r2SCAN+rVV10 gives AbA/BcB/CaC/AcA-stacked 4-layer WS2 (registry given bottom first, anions in caps) (remark: not checked against measurements) a difference in mean electrostatic potential at the atomic sites (layer 2 minus layer 1, counted from the bottom) of -46.6 mV, an areal density of electrons transferred upward from layer 1 to layer 2 of 1.61 ×10¹² cm⁻², a difference in mean electrostatic potential at the atomic sites (layer 3 minus layer 2, counted from the bottom) of -55.1 mV, an areal density of electrons transferred upward from layer 2 to layer 3 of 1.69 ×10¹² cm⁻², a difference in mean electrostatic potential at the atomic sites (layer 4 minus layer 3, counted from the bottom) of -7.4 mV and an areal density of electrons transferred upward from layer 3 to layer 4 of 0.05 ×10¹² cm⁻².